First-principles data

## ordered In0.5Ga0.5Se in P-3m1, nanosheet, 1-layer slab
DFT-LDA results
remark: doubtful
electron affinity: 4.61 eV

## Heusler FeCo2Si, (110) slab, 7.9 Å thick
GGA-PBE results
electron work function: 4.83 eV

## InCuNi2 in P-6m2
PET-OMat-S (machine-learned potential) results
ΔE_f: 0.09 eV per atom

## 9R Li in R-3m, (11-20) surface, 6.1 Å film
vdW-DF-cx results
γ_surf: 0.60 J/m²

## ordered Si0.375Ge0.625 in Cm
r²SCAN results
remark: doubtful
mixing enthalpy (reference states: Si and Ge, both in space group C2/m): 4.719 meV per atom

## AlBN2 in P-6m2
r²SCAN results
calculated energy gap: 3.46 eV

## C15 Ru2La in Fd-3m
AM05 results
near-Fermi-level density of states (DOS, window half-width ≈ 0.4 eV): 1.469 states/eV per atom

## AgLi3Pt2H4 in C2
SCAN results
remark: doubtful: it includes the strain energy of another functional's geometry
E_mix (ref. PtAg2H2 and PtLi2H2, both Immm): 19.44 meV per atom

## Ga3AsSb2 in P3m1, (11-20) surface, 6.4 Å film
GGA-PBE results
ionization energy: 4.73 eV

## ordered Al0.75In1.25NP in Cm
DFT-LDA results
mean shortest distance from Al to any other atom: 1.905 Å
mean shortest distance from In to any other atom: 2.189 Å

## Hf4N3 in I4/mmm, (100) surface, 11.2 Å film
GGA-PBEsol results
electron work function: 2.86 eV

## ordered CrSiTe0.5S2.5, nanosheet
rSCAN results
remark: not the ground state
maximum local spin moment: 3.107 μ_B

## In3AsSb2 in Cm, Te substituting for Sb, under +2.25% of biaxial strain in the (001) plane, 1 in 10
GGA-PBE results
remark: doubtful: it includes the strain energy of another functional's geometry
substitutional energy: -0.58 eV

## CoAl3 in Pm-3m, Ni substituting for Co, 25% Ni
r²SCAN results
near-Fermi-level density of states (DOS, window half-width ≈ 0.4 eV): 0.363 states/eV per atom

## NiFe4 in I4/m
MACE-MPA-0 (machine-learned potential) results
lowest optical phonon frequency at Γ (imaginary shown as negative): 163.0 1/cm

## ordered TiPtGe0.5Si0.5 in R3m
MACE-MPA-0+D3(BJ) (machine-learned potential) results
remark: without LO-TO splitting
ω_max(Γ): 301 1/cm

## face-centered cubic metallic lead, (001) slab, 12.3 Å thick
PW91 results
remark: doubtful: it includes the strain energy of another functional's geometry
γ_surf: 0.31 J/m²
lab value: Pb (Fm-3m): mean surface energy = 0.56 J/m² (generally measured just below melting point)

## MoTiSi2 in Imm2, (100) slab, 9.2 Å thick
GGA-PBEsol results
γ_surf: 2.25 J/m²

## ordered BaZr0.5Ti0.5O3 in P4mm
SevenNet-0 (machine-learned potential) results
ΔE_f: -3.20 eV per atom

## ordered CdS0.6Se0.4 in R3m
DFT-LDA results
calculated widest DOS gap near the Fermi level E_F: 0.505 eV
calculated energy gap between occupied and unoccupied states: 0.505 eV

## Pt5Ni3GeSi3 in Pm
revTPSS results
remark: doubtful: it includes the strain energy of another functional's geometry
E_mix (ref. Ni8GeSi3 and Pt8GeSi3, both Pm): 60.09 meV per atom

## VPtSe2Te2 in Cm, sheet, 1 layer
PBE+D3(BJ) results
ΔE_f: -0.27 eV per atom

## bismuth(III) telluride in R-3m, nanosheet, 1-layer slab
PBE+D3 results
remark: doubtful: it includes the strain energy of another functional's geometry
ΔE_f: -0.15 eV per atom

## CdAs in Pbca, (010) surface, 11.7 Å film
PBEsol+D3(BJ) results
remark: doubtful: it includes the strain energy of another functional's geometry
γ_surf: 0.83 J/m²